At the r2SCAN meta-GGA level, LiCePO [P4/nmm] shows a zz component of the Li electric-field-gradient tensor in its principal axis system of -0.06 ×10²¹ V/m², an EFG asymmetry parameter η at the Li site of 0.00, a magnitude of the Li quadrupole coupling constant of 0.058 MHz, a highest ν_NQR(Li) of 0.029 MHz, a zz component of the P electric-field-gradient tensor in its principal axis system of -0.49 ×10²¹ V/m² and an EFG asymmetry parameter η at the P site of 0.00.
At the r2SCAN meta-GGA level, MgAg6Zn3 [P2_1/m] shows a mean Bader charge on magnesium atoms of 1.56 e, a mean Bader charge on silver atoms of -0.41 e and a mean Bader charge on zinc atoms of 0.30 e.
At the r2SCAN+U level, Ni(SO4)2 [R3] shows a mean Ni Bader volume of 8.7 Å3, a mean S Bader volume of 3.5 Å3 and a mean O Bader volume of 15.7 Å3.
According to r2SCAN meta-GGA, Ta2NbRh [Ama2] has a plasma energy ħω_p of 3.74 eV, a square root of the mean-square Fermi velocity of 4.65 ×10⁵ m/s, an electrical resistivity times electron MFP of 16.9 ×10⁻¹⁶ Ω m², a min. plasma freq. of 3.73 eV, a Drude plasma energy (maximum over directions) of 3.76 eV and a ρ_0λ along the best axis of 16.7 ×10⁻¹⁶ Ω m².
According to r2SCAN meta-GGA, Pd4AgAu [Cmmm] has a free-carrier plasma energy without interband screening of 5.37 eV, a lowest bare plasma energy over all polarisations of 5.05 eV, a plasmonic quality factor −ε_1/ε_2 at 633 nm of 0.63, a solar absorptance of an opaque sample of 31 %, a visible light transmittance of a 10 nm film of 27 % and a width of the hyperbolic region of 0.00 eV.
According to r2SCAN meta-GGA, V4Mo3Sn [P4/mmm] has an optical absorption per unit volume of a small spherical particle in water between 400 and 700 nm of 9.3 μm²/μm³ and an optical absorption per unit volume of a small spherical particle in water between 700 and 1350 nm of 3.0 μm²/μm³.
At the r2SCAN meta-GGA level, Hf5Sn3N [P6_3/mcm] shows a DOS at the Fermi level of 0.40 per eV per atom.
At the r2SCAN meta-GGA level, La2Mg6Zn3 [P-62m] shows a zz component of the La electric-field-gradient tensor in its principal axis system of -3.82 ×10²¹ V/m², an EFG asymmetry parameter η at the La site of 0.00, a magnitude of the La quadrupole coupling constant of 19.0 MHz, a highest ν_NQR(La) of 4.08 MHz, a zz component of the Zn electric-field-gradient tensor in its principal axis system of -1.83 ×10²¹ V/m² and an EFG asymmetry parameter η at the Zn site of 0.14.